Computed values

1. rearranged, fluorinated (110) surface of rutile TiO₂ with terminal and bridging fluorine, after adsorbing 1.7 molecules of HF per square nanometer, simulation cell with a 1.15 nm² cross-section parallel to the surface: r2SCAN+rVV10 (remark: a rebuilt layer, which a real surface needn't reach; from a provisional projection; sensitive to the slab's thickness) mean ICOHP per F-Ti bond, added F with 1 Ti neighbors -6.67 eV, average F–Ti ICOBI of added F atoms coordinated to 1 Ti 1.02